DFT results

When YSc5N6 (111) [C2/m, monoclinic] (Sc2N2 termination above Sc2N2, from the bulk band edges) is calculated with HSE06, the valence band maximum below the vacuum level is 4.21 eV.
We ran r2SCAN on EuCr2As2 (103) [I4/mmm, tetragonal] (Cr termination above As) and found that its mean tensile surface stress (τ11 + τ22)/2 is 1.1 N/m.
We ran r2SCAN+rVV10 on Ba3As14 [P21/c] and found that its smallest arsenic–arsenic separation d_min is 2.38 Å and its NN Ba–As separation is 3.33 Å.
When the (010) surface of Li(O2)4 [P2/m] (ending in half a plane of O over 2 O and LiO2) is calculated with r2SCAN+rVV10, the outward relaxation of surface O atoms relative to the slab center is -0.10 Å.
We ran r2SCAN on Ag2CdGeS4 [Pmn21, orthorhombic] and found that its cell volume per atom is 23.0 A^3/atom.
When the (10-10) surface of GdZnGa [P63/mmc] (ending in ZnGa over 2 Gd) is calculated with r2SCAN, the atom-projected moment m of the Gd atoms closest to the surface is 7.28 μ_B.
We ran r2SCAN with HSE06 band edges on Al on Ti's site in SrTiN2 [P4/nmm] (remark: further charges may be stable) and found that its (0/-) acceptor level above the valence band is 0.50 eV and its (0/-) acceptor level below the conduction band is 1.46 eV.
When a (10-14)-oriented surface of natrotantite (Na2Ta4O11) (O termination above Na, from the bulk band edges) is calculated with HSE06, the CBM depth below vacuum is 3.34 eV.
We ran r2SCAN on TiGe2 (0001) [P6222, hexagonal] (TiGe2 termination above TiGe2) and found that its surface formation energy is 1.59 J/m2.
When Li2Sn(OH)6 (010) [P21/c, monoclinic] (H termination above a half layer of Li2O4H2, H, O and Sn, from the bulk band edges) is calculated with r2SCAN, the CBM depth below vacuum is 1.86 eV.
When AuPS2 [Pm] is calculated with r2SCAN+rVV10, the cell volume per atom is 21.9 A^3/atom.
We ran r2SCAN on dilute-limit Al incorporation in ThPtGa [P-62m, hexagonal] (remark: it replaces Ga; with a chemical potential of -0.79 eV for the replaced atom) and found that its ΔH_sol (elemental solute reference) is -0.87 eV.
When a neutral vacant copper site in YCu2Si2 [I4/mmm, tetragonal] (Cu-rich conditions) is calculated with r2SCAN, the formation energy before geometry optimization is 1.39 eV and the change in net magnetisation is 0.0 μ_B.
We ran r2SCAN+rVV10 with HSE06 band edges on a vacant cadmium site in CsYCdSe3 [Cmcm, orthorhombic] (in the growth regime where the defect forms most readily) (remark: further charges may be stable) and found that its formation energy E_f of the defect with charge +4 for a Fermi level at the top of the valence band is 1.88 eV, its formation energy E_f of the defect with charge +3 for a Fermi level at the top of the valence band is 1.24 eV, its formation energy E_f of the defect with charge +2 for a Fermi level at the top of the valence band is 0.98 eV, its formation energy E_f of the defect with charge 0 for a Fermi level at the top of the valence band is 1.53 eV, its formation energy E_f of the defect with charge -1 for a Fermi level at the top of the valence band is 2.13 eV and its formation energy E_f of the defect with charge -2 for a Fermi level at the top of the valence band is 3.32 eV.
We ran PBE0 on the complex formed by lanthanum replacing hafnium and silicon replacing hafnium in HfO2 [Pca21, orthorhombic] (remark: the host may rearrange around La_Hf–Si_Hf(+1); the host may rearrange around La_Hf–Si_Hf(+2)) and found that its (2+/+) double donor level above the valence band is 0.78 eV.
We ran r2SCAN on Sc2Mn3Ru (001) [C2/m, monoclinic] (a half layer of Ru termination above Sc) and found that its WF is 3.12 eV.